crystal, space group, case, theory, remark, result
MgMnCo₂, P4/mmm, -2.25% biaxial strain in the (001) plane, TM, -, calculated band gap 0.0 eV
K₂HfNbO₆, Fm3̄m, -, rSCAN, doubtful: it includes the strain energy of another functional's geometry, formation energy from the elements -2.8 eV/atom
InGa5P5Sb, P3m1, on the lattice of InGa5As5Sb, r2SCAN+SOC, -, calculated band gap 0.0 eV
Na₄InI₅, Immm, -, GGA-PBEsol, -, lowest zone-center optical phonon frequency (negative if imaginary) 24.67 cm-1; direction-averaged optical dielectric constant 4.376; isotropically averaged refractive index n(λ → ∞) 2.092
zincblende MgSe, -, -, GGA-PBEsol, without LO-TO splitting, highest phonon wavenumber at q = 0 (without LO–TO splitting) 271 cm-1
Ir₂AgZn₃, Cmmm, -, HSE, -, formation energy from the elements -0.2 eV/atom
ordered BeZnSe₁.₅Te₀.₅, R3m, -, PET-OMAD-S (machine-learned potential), without LO-TO splitting, highest phonon wavenumber at q = 0 (without LO–TO splitting) 538 cm-1
AgBSe₂, I4̄2d, -, OFR2, -, volume per atom 19 Å^3/atom
BaMgS2, Cmcm, -, SOGGA, without LO-TO splitting, highest phonon wavenumber at q = 0 (without LO–TO splitting) 410 cm-1
CaSc₂Ir₃, P4/mmm, -, SOGGA, -, compression modulus 142 GPa
YScAlN3, P3m1, -, LAK, -, harmonic average of the effective mass of holes over crystal directions 0.449 m_0; G_VRH 120.4 GPa; Young's modulus (Voigt–Reuss–Hill average) 301.9 GPa; elastic tensor component C11 375.7 GPa; elastic tensor component C12 139.4 GPa
In₂GaAl₃As₄Sb₂, Cm, -, GGA-PBEsol, -, G_VRH 29.35 GPa; Young's modulus (Voigt–Reuss–Hill average) 75.27 GPa; highest zone-center phonon frequency of the computed cell 345.8 cm-1; mixing energy relative to In₃Al₃As₄Sb₂ and Ga₃Al₃As₄Sb₂ in the Cm structure 18.88 meV/atom; Voigt-Reuss-Hill Poisson ratio ν_VRH 0.282; empirically predicted hardness HV 4.432 GPa
Cs2KMoBr6, Fm-3m, on the lattice of Cs2KMoCl6, GGA-PBEsol, -, maximum local spin moment 2.135 μ_B
Cs4Cd2SnSi, Amm2, -, LC-ωPBE+SOC, -, calculated band gap 4.2 eV
Ba4BiAsO8, Cmmm, -0.75% uniaxial strain along [100], HISS+SOC, -, volume per atom 16 Å^3/atom
La₂Cu₂GeZn, P6̄m2, -, HSE, doubtful: it includes the strain energy of another functional's geometry, formation energy from the elements -0.5 eV/atom